Simulation summary

Q: What does r²SCAN give for Na5InS4 (space group P21/m) (at 300 K)?
A: The lattice thermal conductivity is 0.91 W m-1 K-1, the isotope-pure lattice thermal conductivity (LTC) is 0.91 W m-1 K-1, the lattice thermal conductivity at a grain size of 100 nm is 0.83 W m-1 K-1, the lattice thermal diffusivity αL is 0.55 mm²/s, the volumetric specific heat at constant volume is 1.67 MJ/(m³ K) and the Cv-weighted anharmonic phonon linewidth as % of frequency is 6.4.

Q: What does r2SCAN+U give for orthorhombic PdNi₂O₄ (space group Cmmm) (600 K)?
A: The lattice thermal conductivity is 8.0 W m-1 K-1, the isotope-pure lattice thermal conductivity (LTC) is 8.1 W m-1 K-1, the lattice thermal conductivity at a grain size of 100 nm is 5.6 W m-1 K-1, the lattice thermal diffusivity αL is 2.2 mm²/s, the volumetric specific heat at constant volume is 3.61 MJ/(m³ K) and the Cv-weighted anharmonic phonon linewidth as % of frequency is 4.0.

Q: What does r²SCAN give for zircon-type VLuO₄ (600 K)?
A: The a-axis phonon thermal conductivity κph is 3.3 W m-1 K-1, the κL along b is 3.3 W m-1 K-1 and the κL along c is 4.0 W m-1 K-1.

Q: What does r²SCAN give for hexagonal Ir₂ZrK₃O₉ (space group P6₃/mmc) (300 K)?
A: The a-axis phonon thermal conductivity κph is 3.6 W m-1 K-1, the κL along b is 3.6 W m-1 K-1 and the κL along c is 4.3 W m-1 K-1.

Task: estimate the r²SCAN result for tetragonal CoYC (space group P4₂/mmc) (300 K) (remark: metallic, and in good metals electrons carry most of the heat; the lattice part leaves out scattering by electrons, so may be too high).
Answer: lattice thermal conductivity 37 W m-1 K-1, isotope-pure lattice thermal conductivity (LTC) 37 W m-1 K-1, lattice thermal conductivity at a grain size of 100 nm 23 W m-1 K-1, lattice thermal diffusivity αL 17 mm²/s, volumetric specific heat at constant volume 2.18 MJ/(m³ K) and Cv-weighted anharmonic phonon linewidth as % of frequency 0.30

Q: What does r2SCAN+U give for orthorhombic CrLaO₃ (space group Pnma) (300 K)?
A: The a-axis phonon thermal conductivity κph is 6.6 W m-1 K-1, the κL along b is 5.0 W m-1 K-1 and the κL along c is 6.8 W m-1 K-1.
As measured, CrLaO3 (Pnma) has a thermal conductivity of 0.04 W/(cm K) (perovskite).

Task: estimate the r2SCAN+U result for orthorhombic Mn₄La₂Ba₂O₁₁ (space group Cmmm) (300 K).
Answer: a-axis phonon thermal conductivity κph 3.8 W m-1 K-1, κL along b 3.6 W m-1 K-1 and κL along c 5.1 W m-1 K-1

Task: estimate the r²SCAN result for tetragonal HfSrN₂ (space group P4/nmm) (600 K).
Answer: lattice thermal conductivity 3.2 W m-1 K-1, isotope-pure lattice thermal conductivity (LTC) 3.2 W m-1 K-1, lattice thermal conductivity at a grain size of 100 nm 2.8 W m-1 K-1, lattice thermal diffusivity αL 1.4 mm²/s, volumetric specific heat at constant volume 2.34 MJ/(m³ K) and Cv-weighted anharmonic phonon linewidth as % of frequency 5.2

Task: estimate the r2SCAN+rVV10 result for orthorhombic Al₂SrSe₂S₂ (space group Cccm) (300 K).
Answer: lattice thermal conductivity 2.8 W m-1 K-1, isotope-pure lattice thermal conductivity (LTC) 2.8 W m-1 K-1, lattice thermal conductivity at a grain size of 100 nm 2.0 W m-1 K-1, lattice thermal diffusivity αL 1.9 mm²/s, volumetric specific heat at constant volume 1.48 MJ/(m³ K) and Cv-weighted anharmonic phonon linewidth as % of frequency 1.6

Q: What does r²SCAN give for rhombohedral TaInMg₂O₆ (space group R3) (600 K)?
A: The lattice thermal conductivity is 4.1 W m-1 K-1, the isotope-pure lattice thermal conductivity (LTC) is 4.1 W m-1 K-1, the lattice thermal conductivity at a grain size of 100 nm is 3.1 W m-1 K-1, the lattice thermal diffusivity αL is 1.2 mm²/s, the volumetric specific heat at constant volume is 3.42 MJ/(m³ K) and the Cv-weighted anharmonic phonon linewidth as % of frequency is 3.9.

Q: What does r2SCAN+rVV10 give for tetragonal AlAgSiTe₄ (space group I-4) (300 K)?
A: The a-axis phonon thermal conductivity κph is 2.5 W m-1 K-1, the κL along b is 2.5 W m-1 K-1 and the κL along c is 2.5 W m-1 K-1.

Q: What does r²SCAN give for rhombohedral Bi₆SeO₁₂ (space group R-3) (300 K)?
A: The lattice thermal conductivity is 1.6 W m-1 K-1, the isotope-pure lattice thermal conductivity (LTC) is 1.6 W m-1 K-1, the lattice thermal conductivity at a grain size of 100 nm is 1.4 W m-1 K-1, the lattice thermal diffusivity αL is 0.72 mm²/s, the volumetric specific heat at constant volume is 2.29 MJ/(m³ K) and the Cv-weighted anharmonic phonon linewidth as % of frequency is 4.8.

Task: estimate the r²SCAN result for tetragonal ScAgBa₂O₄ (space group P4/mmm) (300 K).
Answer: a-axis phonon thermal conductivity κph 3.8 W m-1 K-1, κL along b 3.8 W m-1 K-1 and κL along c 2.5 W m-1 K-1

Q: What does r²SCAN give for ZnScGaO4 (space group Imma) (at 300 K)?
A: The lattice thermal conductivity is 13 W m-1 K-1, the isotope-pure lattice thermal conductivity (LTC) is 13 W m-1 K-1, the lattice thermal conductivity at a grain size of 100 nm is 6.6 W m-1 K-1, the lattice thermal diffusivity αL is 4.6 mm²/s, the volumetric specific heat at constant volume is 2.88 MJ/(m³ K) and the Cv-weighted anharmonic phonon linewidth as % of frequency is 2.2.

Task: estimate the r2SCAN+U+rVV10 result for orthorhombic Cr₂O₅ (space group Pmmn) (300 K).
Answer: lattice thermal conductivity 5.9 W m-1 K-1, isotope-pure lattice thermal conductivity (LTC) 6.0 W m-1 K-1, lattice thermal conductivity at a grain size of 100 nm 4.4 W m-1 K-1, lattice thermal diffusivity αL 2.6 mm²/s, volumetric specific heat at constant volume 2.28 MJ/(m³ K) and Cv-weighted anharmonic phonon linewidth as % of frequency 1.9

Q: What does r²SCAN give for orthorhombic IrBa₂O₅ (space group Pnma) (300 K)?
A: The lattice thermal conductivity is 1.6 W m-1 K-1, the isotope-pure lattice thermal conductivity (LTC) is 1.6 W m-1 K-1, the lattice thermal conductivity at a grain size of 100 nm is 1.3 W m-1 K-1, the lattice thermal diffusivity αL is 0.71 mm²/s, the volumetric specific heat at constant volume is 2.25 MJ/(m³ K) and the Cv-weighted anharmonic phonon linewidth as % of frequency is 2.9.

Task: estimate the r2SCAN+rVV10 result for monoclinic La₄N₂Se₃ (space group C2/c) (300 K).
Answer: lattice thermal conductivity 2.6 W m-1 K-1, isotope-pure lattice thermal conductivity (LTC) 2.6 W m-1 K-1, lattice thermal conductivity at a grain size of 100 nm 1.9 W m-1 K-1, lattice thermal diffusivity αL 1.7 mm²/s, volumetric specific heat at constant volume 1.50 MJ/(m³ K) and Cv-weighted anharmonic phonon linewidth as % of frequency 1.4

Q: What does r²SCAN give for monoclinic ordered ZnSiSb₀.₅As₁.₅ (space group C2) (300 K)?
A: The lattice thermal conductivity is 17 W m-1 K-1, the isotope-pure lattice thermal conductivity (LTC) is 17 W m-1 K-1, the lattice thermal conductivity at a grain size of 100 nm is 6.2 W m-1 K-1, the lattice thermal diffusivity αL is 10 mm²/s, the volumetric specific heat at constant volume is 1.64 MJ/(m³ K) and the Cv-weighted anharmonic phonon linewidth as % of frequency is 0.53.

Q: What does r2SCAN+U give for LaCrSbO6 (space group Cc) (at 300 K)?
A: The lattice thermal conductivity is 4.5 W m-1 K-1, the isotope-pure lattice thermal conductivity (LTC) is 4.5 W m-1 K-1, the lattice thermal conductivity at a grain size of 100 nm is 3.3 W m-1 K-1, the lattice thermal diffusivity αL is 1.9 mm²/s, the volumetric specific heat at constant volume is 2.33 MJ/(m³ K) and the Cv-weighted anharmonic phonon linewidth as % of frequency is 1.8.

Q: What does r2SCAN+U give for CrTiMoO6 (space group P42nm) (at 300 K)?
A: The lattice thermal conductivity is 6.4 W m-1 K-1, the isotope-pure lattice thermal conductivity (LTC) is 6.4 W m-1 K-1, the lattice thermal conductivity at a grain size of 100 nm is 4.5 W m-1 K-1, the lattice thermal diffusivity αL is 2.2 mm²/s, the volumetric specific heat at constant volume is 2.89 MJ/(m³ K) and the Cv-weighted anharmonic phonon linewidth as % of frequency is 4.0.

Task: estimate the r²SCAN result for rhombohedral B₆O (space group R-3m) (300 K).
Answer: lattice thermal conductivity 250 W m-1 K-1, isotope-pure lattice thermal conductivity (LTC) 280 W m-1 K-1, lattice thermal conductivity at a grain size of 100 nm 51 W m-1 K-1, lattice thermal diffusivity αL 110 mm²/s, volumetric specific heat at constant volume 2.31 MJ/(m³ K) and Cv-weighted anharmonic phonon linewidth as % of frequency 0.12

Task: estimate the r2SCAN+U result for tetragonal VAlSbO₆ (space group P4₂nm) (600 K).
Answer: a-axis phonon thermal conductivity κph 8.5 W m-1 K-1, κL along b 8.5 W m-1 K-1 and κL along c 10 W m-1 K-1

Q: What does r2SCAN+U give for monoclinic NiMgSi₂O₆ (space group C2/c) (300 K)?
A: The a-axis phonon thermal conductivity κph is 10 W m-1 K-1, the κL along b is 10 W m-1 K-1 and the κL along c is 16 W m-1 K-1.

Q: What does r²SCAN give for trigonal RuPtSrO₆ (space group P312) (300 K) (remark: metallic, and in good metals electrons carry most of the heat; the lattice part leaves out scattering by electrons, so may be too high)?
A: The lattice thermal conductivity is 5.6 W m-1 K-1, the isotope-pure lattice thermal conductivity (LTC) is 5.6 W m-1 K-1, the lattice thermal conductivity at a grain size of 100 nm is 4.1 W m-1 K-1, the lattice thermal diffusivity αL is 2.4 mm²/s, the volumetric specific heat at constant volume is 2.30 MJ/(m³ K) and the Cv-weighted anharmonic phonon linewidth as % of frequency is 1.7.